Relaxed structures from a DFT study of the aqueous equilibrium [Ni(C6H5N3)(H2O)5]²⁺ + C6H5N3 ⇌ [Ni(C6H5N3)2(H2O)4]²⁺ + H2O; ligand, in any protonation state: benzotriazole

They can include metastable forms and fragments. Learned potentials proposed many of the starting structures.

A dissolved species (12 C, 18 H, 6 N, 1 Ni and 4 O atoms, charge +2, triplet), relaxed in B3LYP-D4 in a continuum of water:
41
pbc="F F F"
Ni 0.637 -0.776 1.959
C 1.065 -1.394 -2.236
C 0.555 -1.453 -3.544
C -0.825 -1.391 -3.657
C -1.672 -1.28 -2.52
C -1.167 -1.227 -1.232
C 0.234 -1.284 -1.102
N 1.064 -1.23 -0.007
N 2.304 -1.301 -0.393
N 2.326 -1.401 -1.713
H 1.21 -1.538 -4.411
H -1.28 -1.429 -4.65
H -2.752 -1.237 -2.673
H -1.818 -1.145 -0.363
C -1.711 2.318 0.205
C -1.936 3.314 -0.759
C -0.855 3.63 -1.565
C 0.407 2.989 -1.421
C 0.628 2.011 -0.467
C -0.465 1.675 0.356
N -0.616 0.749 1.361
N -1.833 0.792 1.817
N -2.499 1.719 1.146
H -2.906 3.802 -0.863
H -0.97 4.395 -2.336
H 1.223 3.283 -2.085
H 1.597 1.528 -0.354
O -0.969 -2.141 2.108
O 2.32 0.494 2.037
O 1.873 -2.329 2.695
O 0.295 -0.275 3.982
H -0.592 0.072 4.169
H 1.435 -3.196 2.686
H -1.823 -1.687 2.205
H 3.023 0.22 1.424
H 3.221 -1.468 -2.199
H 2.693 -2.455 2.189
H -3.478 1.899 1.372
H 0.404 -1.031 4.581
H 2.733 0.505 2.915
H -1.08 -2.727 1.342

A dissolved species (12 C, 18 H, 6 N, 1 Ni and 4 O atoms, charge +2, triplet), relaxed in B3LYP-D4 in a continuum of water:
41
pbc="F F F"
Ni 0.584 -0.848 1.912
C 1.106 -1.399 -2.283
C 0.627 -1.441 -3.602
C -0.75 -1.374 -3.747
C -1.622 -1.277 -2.628
C -1.147 -1.241 -1.327
C 0.251 -1.301 -1.166
N 1.056 -1.262 -0.052
N 2.304 -1.332 -0.411
N 2.355 -1.416 -1.732
H 1.302 -1.517 -4.455
H -1.183 -1.399 -4.75
H -2.699 -1.231 -2.805
H -1.819 -1.174 -0.473
C -1.747 2.272 0.175
C -1.953 3.3 -0.759
C -0.849 3.657 -1.518
C 0.414 3.024 -1.356
C 0.616 2.013 -0.431
C -0.499 1.638 0.344
N -0.67 0.678 1.313
N -1.902 0.691 1.729
N -2.558 1.632 1.068
H -2.924 3.781 -0.878
H -0.948 4.449 -2.264
H 1.248 3.348 -1.983
H 1.585 1.534 -0.309
O -1.056 -2.178 1.916
O 2.24 0.452 2.094
O 1.751 -2.486 2.561
O 0.259 -0.458 3.964
H -0.488 -0.961 4.327
H 2.5 -2.7 1.98
H -1.02 -2.818 2.646
H 2.849 0.382 1.34
H 3.261 -1.481 -2.198
H 2.141 -2.355 3.44
H -3.547 1.79 1.263
H 0.053 0.471 4.155
H 2.78 0.242 2.873
H -1.9 -1.708 2.025

A dissolved species (12 C, 18 H, 6 N, 1 Ni and 4 O atoms, charge +2, triplet), relaxed in B3LYP-D4 in a continuum of water:
41
pbc="F F F"
Ni 1.756 -1.234 -0.145
C -1.317 0.473 -2.559
C -2.175 1.522 -2.928
C -1.943 2.739 -2.306
C -0.896 2.915 -1.359
C -0.049 1.88 -1.001
C -0.277 0.636 -1.62
N 0.333 -0.59 -1.488
N -0.249 -1.455 -2.267
N -1.23 -0.843 -2.913
H -2.975 1.379 -3.655
H -2.58 3.592 -2.55
H -0.761 3.898 -0.905
H 0.755 2.021 -0.28
C -0.592 0.883 2.714
C -1.82 1.296 3.255
C -2.948 0.692 2.723
C -2.866 -0.289 1.697
C -1.653 -0.699 1.169
C -0.498 -0.089 1.696
N 0.838 -0.222 1.397
N 1.536 0.578 2.147
N 0.707 1.241 2.938
H -1.875 2.049 4.042
H -3.933 0.975 3.102
H -3.79 -0.73 1.318
H -1.593 -1.453 0.387
O 2.984 0.445 -0.517
O 0.628 -2.982 0.228
O 3.205 -2.039 1.167
O 2.819 -2.209 -1.691
H -1.802 -1.368 -3.575
H 1.079 1.92 3.603
H 3.161 0.96 0.288
H 3.858 0.19 -0.856
H 0.122 -3.28 -0.546
H 1.189 -3.735 0.476
H 3.326 -1.533 1.987
H 4.091 -2.097 0.775
H 2.292 -2.346 -2.496
H 3.144 -3.092 -1.45

A dissolved species (12 C, 14 H, 6 N, 1 Ni and 2 O atoms, charge +2, singlet), relaxed in B3LYP-D4 in a continuum of water:
35
pbc="F F F"
Ni -1.615 -1.705 0.586
C 2.103 -0.436 1.672
C 3.034 0.545 2.05
C 2.527 1.823 2.221
C 1.148 2.119 2.034
C 0.23 1.151 1.663
C 0.737 -0.148 1.475
N 0.152 -1.336 1.099
N 1.038 -2.292 1.07
N 2.199 -1.773 1.408
H 4.088 0.306 2.197
H 3.202 2.63 2.513
H 0.807 3.144 2.193
H -0.827 1.38 1.536
C -1.177 1.405 -2.016
C -0.481 2.147 -2.984
C 0.73 1.615 -3.395
C 1.231 0.389 -2.875
C 0.543 -0.343 -1.923
C -0.682 0.195 -1.488
N -1.618 -0.225 -0.57
N -2.616 0.613 -0.52
N -2.368 1.584 -1.371
H -0.878 3.082 -3.381
H 1.319 2.147 -4.145
H 2.188 0.015 -3.246
H 0.924 -1.289 -1.54
O -3.422 -2.094 0.076
O -1.641 -3.223 1.757
H 3.025 -2.374 1.442
H -3.044 2.344 -1.476
H -3.983 -2.509 0.757
H -3.922 -1.32 -0.246
H -0.764 -3.593 1.966
H -2.187 -3.975 1.464

A dissolved species (12 C, 14 H, 6 N, 1 Ni and 2 O atoms, charge +2, singlet), relaxed in B3LYP-D4 in a continuum of water:
35
pbc="F F F"
Ni -0.203 0.291 2.389
C -1.327 -2.326 -0.528
C -1.086 -3.152 -1.638
C 0.233 -3.237 -2.05
C 1.279 -2.538 -1.385
C 1.041 -1.726 -0.289
C -0.298 -1.623 0.131
N -0.911 -0.923 1.145
N -2.194 -1.157 1.151
N -2.455 -1.987 0.164
H -1.894 -3.689 -2.137
H 0.485 -3.863 -2.909
H 2.301 -2.653 -1.751
H 1.847 -1.206 0.227
C 1.448 2.157 -0.836
C 1.41 2.692 -2.134
C 0.177 2.653 -2.765
C -0.978 2.113 -2.134
C -0.939 1.588 -0.853
C 0.31 1.612 -0.208
N 0.735 1.181 1.029
N 2.004 1.432 1.19
N 2.44 2.011 0.092
H 2.299 3.109 -2.607
H 0.084 3.052 -3.777
H -1.924 2.118 -2.68
H -1.829 1.189 -0.369
O 0.503 1.523 3.675
O -1.155 -0.605 3.789
H -3.418 -2.292 0.008
H 3.423 2.284 0.026
H 0.63 1.174 4.576
H 1.353 1.929 3.424
H -1.436 -0.052 4.541
H -1.954 -1.079 3.492

A dissolved species (12 C, 14 H, 6 N, 1 Ni and 2 O atoms, charge +2, singlet), relaxed in B3LYP-D4 in a continuum of water:
35
pbc="F F F"
Ni 0.118 -2.169 1.021
C 2.018 0.104 -1.776
C 2.677 1.264 -2.214
C 2.908 2.228 -1.245
C 2.509 2.049 0.109
C 1.862 0.903 0.54
C 1.615 -0.077 -0.438
N 1.004 -1.311 -0.393
N 1.017 -1.87 -1.57
N 1.616 -1.043 -2.4
H 2.984 1.39 -3.252
H 3.416 3.154 -1.524
H 2.726 2.842 0.828
H 1.571 0.762 1.58
C -2.078 1.255 1.153
C -2.859 2.264 0.566
C -3.16 2.089 -0.776
C -2.713 0.955 -1.509
C -1.946 -0.042 -0.928
C -1.628 0.132 0.431
N -0.895 -0.619 1.321
N -0.875 -0.05 2.494
N -1.574 1.062 2.409
H -3.201 3.128 1.136
H -3.762 2.841 -1.289
H -2.989 0.869 -2.562
H -1.615 -0.916 -1.486
O 1.101 -3.784 0.696
O -0.744 -3.044 2.492
H 1.725 -1.31 -3.38
H -1.675 1.654 3.236
H 1.863 -3.715 0.094
H 1.428 -4.248 1.489
H -0.805 -4.015 2.433
H -1.639 -2.734 2.717

A dissolved species (12 C, 14 H, 6 N, 1 Ni and 2 O atoms, charge +2, singlet), relaxed in B3LYP-D4 in a continuum of water:
35
pbc="F F F"
Ni -0.793 -0.33 2.264
C 0.993 -2.457 -0.721
C 1.977 -2.665 -1.7
C 2.968 -1.7 -1.774
C 2.993 -0.575 -0.904
C 2.024 -0.372 0.064
C 1.005 -1.34 0.139
N -0.107 -1.47 0.94
N -0.76 -2.557 0.642
N -0.119 -3.153 -0.341
H 1.954 -3.535 -2.358
H 3.761 -1.806 -2.517
H 3.806 0.147 -1.003
H 2.055 0.483 0.738
C -0.466 2.619 -0.53
C -0.625 3.153 -1.819
C -1.262 2.333 -2.736
C -1.732 1.035 -2.39
C -1.577 0.511 -1.118
C -0.922 1.331 -0.182
N -0.579 1.156 1.14
N 0.019 2.218 1.601
N 0.093 3.094 0.622
H -0.267 4.151 -2.073
H -1.414 2.691 -3.756
H -2.235 0.439 -3.154
H -1.952 -0.477 -0.854
O -1.025 -1.836 3.423
O -1.419 0.779 3.699
H -0.484 -4.031 -0.717
H 0.536 4 0.793
H -1.637 -1.7 4.168
H -1.301 -2.662 2.984
H -1.119 1.706 3.651
H -2.391 0.819 3.777

A dissolved species with 12 outer waters (12 C, 42 H, 6 N, 1 Ni and 16 O atoms, charge +2, triplet), relaxed in B3LYP-D4 in a continuum of water:
77
pbc="F F F"
Ni 0.718 -0.279 -0.035
C -1.959 1.613 -2.794
C -2.594 2.752 -3.32
C -2.264 3.959 -2.726
C -1.335 4.041 -1.651
C -0.709 2.92 -1.134
C -1.037 1.684 -1.726
N -0.631 0.398 -1.468
N -1.229 -0.411 -2.299
N -2.023 0.285 -3.095
H -3.303 2.681 -4.145
H -2.726 4.879 -3.092
H -1.113 5.022 -1.224
H 0.005 2.988 -0.315
C -1.359 1.951 2.973
C -2.531 2.351 3.638
C -3.723 1.946 3.06
C -3.758 1.17 1.867
C -2.603 0.772 1.216
C -1.382 1.177 1.791
N -0.073 0.974 1.422
N 0.704 1.563 2.281
N -0.032 2.15 3.209
H -2.496 2.946 4.55
H -4.668 2.229 3.53
H -4.729 0.882 1.458
H -2.635 0.174 0.308
O 2.103 1.147 -0.761
O -0.627 -1.759 0.684
O 2.152 -1.04 1.328
O 1.501 -1.624 -1.515
H -2.585 -0.209 -3.839
H 0.471 2.569 4.007
H 2.563 1.672 -0.065
H 2.82 0.711 -1.272
H -1.069 -2.266 -0.035
H -0.138 -2.442 1.19
H 2.28 -0.593 2.202
H 3.078 -1.129 0.964
H 0.989 -1.516 -2.333
H 1.405 -2.59 -1.289
O -3.49 -0.96 -5.01
H -4.097 -1.646 -4.622
H -2.952 -1.431 -5.664
O 3.203 2.463 1.378
H 3.206 3.432 1.372
H 2.391 2.195 1.87
O 1.045 -4.19 -0.899
H 1.638 -4.883 -1.225
H 1.147 -4.169 0.082
O 1.204 -3.55 1.741
H 1.343 -3.965 2.605
H 1.721 -2.707 1.736
O 5.187 0.834 2.278
H 4.595 1.554 1.951
H 6.012 1.26 2.553
O -5.166 -2.739 -3.841
H -5.703 -3.239 -4.473
H -4.65 -3.422 -3.34
O -1.505 -3.17 -1.534
H -0.644 -3.639 -1.511
H -1.349 -2.333 -2.022
O 2.082 2.423 4.998
H 2.751 3.109 4.844
H 1.998 2.374 5.963
O 2.981 -0.073 3.782
H 3.85 0.197 3.416
H 2.627 0.746 4.183
O 4.697 -1.237 0.514
H 4.654 -0.92 -0.413
H 5.031 -0.483 1.05
O 3.941 -0.486 -2.042
H 4.287 -0.466 -2.946
H 3.162 -1.087 -2.049
O -3.663 -4.558 -2.468
H -2.872 -4.081 -2.113
H -4.122 -4.902 -1.687
